formula  symmetry  system  method  result
In3Al3Sb3PAs2  Cm  at 1 GPa  DFT (PBE)  volume 29 Å³/atom
PtSe2  -  two-dimensional crystal, -2% in-plane biaxial strain  RPBE  ionization energy 5.5 eV